{"formula": "Sc₅CoRu₄", "sg": "P4/mmm", "xc": "DFT-r2SCAN", "shear modulus [GPa]": 59.1, "Young's modulus [GPa]": 155, "Poisson ratio": 0.31, "density [g/cm³]": 7.08, "hydrostatic bulk modulus [GPa]": 139, "universal anisotropy index": 0.48}
{"formula": "Mo8Fe", "sg": "I4/mmm", "xc": "DFT-r2SCAN", "shear modulus [GPa]": 117, "Young's modulus [GPa]": 304, "Poisson ratio": 0.30, "density [g/cm³]": 9.93, "hydrostatic bulk modulus [GPa]": 254, "universal anisotropy index": 0.08}
{"formula": "TiTa₃Nb₄", "sg": "P4/mmm", "xc": "DFT-r2SCAN", "shear modulus [GPa]": 38.7, "Young's modulus [GPa]": 108, "Poisson ratio": 0.39, "density [g/cm³]": 11.1, "hydrostatic bulk modulus [GPa]": 169, "universal anisotropy index": 0.12}
{"formula": "Ca₃Ga₂As₄", "sg": "Pnnm", "xc": "DFT-r2SCAN", "shear modulus [GPa]": 34.2, "Young's modulus [GPa]": 84.0, "Poisson ratio": 0.23, "density [g/cm³]": 4.31, "hydrostatic bulk modulus [GPa]": 48.9, "universal anisotropy index": 0.58}
{"formula": "ScPtZnAl", "sg": "F-43m", "xc": "DFT-r2SCAN", "shear modulus [GPa]": 38.5, "Young's modulus [GPa]": 105, "Poisson ratio": 0.37, "density [g/cm³]": 8.68, "hydrostatic bulk modulus [GPa]": 134, "universal anisotropy index": 2.7}
{"formula": "Mg3RuO6", "sg": "R-3", "xc": "DFT-r2SCAN", "shear modulus [GPa]": 62.5, "Young's modulus [GPa]": 164, "Poisson ratio": 0.31, "density [g/cm³]": 4.20, "hydrostatic bulk modulus [GPa]": 142, "universal anisotropy index": 0.62}
{"formula": "LaMoO₄F", "sg": "C2/m", "xc": "DFT-r2SCAN", "shear modulus [GPa]": 16.4, "Young's modulus [GPa]": 45.3, "Poisson ratio": 0.38, "density [g/cm³]": 4.05, "hydrostatic bulk modulus [GPa]": 62.4, "universal anisotropy index": 5.2}
{"formula": "bcc Cr", "xc": "DFT-r2SCAN", "shear modulus [GPa]": 122, "Young's modulus [GPa]": 265, "Poisson ratio": 0.09, "density [g/cm³]": 6.65, "hydrostatic bulk modulus [GPa]": 107, "universal anisotropy index": 0.12, "expt.": "shear modulus = 120 GPa (bcc), Young's modulus = 279.1 GPa (293 K), Poisson's ratio = 0.21 (bcc), density = 7160 kg/m³, or 7.16 g/cm³ (300 K), bulk modulus = 160.2 GPa"}
{"formula": "MgHgCd2Se4", "sg": "I-42m", "xc": "r2SCAN+rVV10", "shear modulus [GPa]": 14.6, "Young's modulus [GPa]": 40.0, "Poisson ratio": 0.37, "density [g/cm³]": 5.69, "hydrostatic bulk modulus [GPa]": 52.7, "universal anisotropy index": 1.3}
{"formula": "Ni₇GaP₂", "sg": "I4/mmm", "xc": "DFT-r2SCAN", "shear modulus [GPa]": 84.4, "Young's modulus [GPa]": 223, "Poisson ratio": 0.32, "density [g/cm³]": 7.90, "hydrostatic bulk modulus [GPa]": 204, "universal anisotropy index": 0.14}
{"formula": "NiSnOS", "sg": "P-1", "xc": "DFT-r2SCAN", "shear modulus [GPa]": 25.2, "Young's modulus [GPa]": 61.7, "Poisson ratio": 0.22, "density [g/cm³]": 5.58, "hydrostatic bulk modulus [GPa]": 30.0, "universal anisotropy index": 2.3}
{"formula": "Y₁₂Ni₆Bi", "sg": "Im-3", "xc": "DFT-r2SCAN", "shear modulus [GPa]": 28.3, "Young's modulus [GPa]": 73.1, "Poisson ratio": 0.29, "density [g/cm³]": 5.79, "hydrostatic bulk modulus [GPa]": 58.6, "universal anisotropy index": 0.01}